AlWCo4 in F-43m by PET-OMat-S (machine-learned potential) → longitudinal sound velocity v_l (polycrystalline) 5.792 km/s, transverse sound velocity v_t of the polycrystalline aggregate 3.037 km/s, Θ_D (elastic) 444.2 K
Pt in Fm-3m by SevenNet-0 (machine-learned potential) → longitudinal sound velocity v_l (polycrystalline) 3.907 km/s, transverse sound velocity v_t of the polycrystalline aggregate 1.512 km/s, Θ_D (elastic) 203.7 K [experimental value: longitudinal speed of sound 3988 m/s (polycrystal, 293 K), transverse speed of sound 1.67 km/s (polycrystal, 293 K), Debye temperature 226 K (from elastic constants)]
GeRu in Pm3̄m, cubic by r2SCAN → longitudinal sound velocity v_l (polycrystalline) 5.723 km/s, transverse sound velocity v_t of the polycrystalline aggregate 2.739 km/s, Θ_D (elastic) 383.7 K
TlCl (thallium chloride) in Fm3̄m, cubic by PBE (remark: doubtful) → longitudinal sound velocity v_l (polycrystalline) 2.230 km/s, transverse sound velocity v_t of the polycrystalline aggregate 1.109 km/s, Θ_D (elastic) 113.7 K [experimental value: TlCl (CsCl type, Pm-3m): transverse speed of sound 1.159 km/s (298 K, Hill average from single-crystal constants, ultrasonic pulse); TlCl (Pm-3m): longitudinal speed of sound 2.26 km/s (298 K); TlCl (cubic, Pm-3m): Debye temperature 126 K (single crystal)]